Ag10InSn [C2/m, No. 12] (biaxial ε∥ = +3%, (001) plane) was studied in TM, where its DOS within ~0.4 eV of EF equals 0.271 states/eV per atom.
LaNi3Zn2 [Cmmm] was studied in GGA-PBEsol, where its lowest zone-center optical phonon frequency (negative if imaginary) equals 88.82 cm⁻¹, its electron-phonon mass enhancement parameter λ equals 0.331 and its mean free path le of conduction electrons at 300 K equals 5.708 nm.
Within GGA-PBEsol, L10 NbIr (remark: without LO-TO splitting) is found to have a top zone-centre optical mode of 207 cm⁻¹.
Ba2OsBiO6 [R-3, No. 148] (at 1.5 GPa) was studied in HSE06 (remark: not the ground state), where its calculated VBM–CBM gap equals 2.18 eV.